DFT (r2SCAN) run on monoclinic RuRe5N2 in P2/m finished: mean atomic volume = 12 Å^3/atom
DFT (r2SCAN) run on orthorhombic Sr2SiO4, (013) surface plane finished: γ_surf = 1.0 J/m^2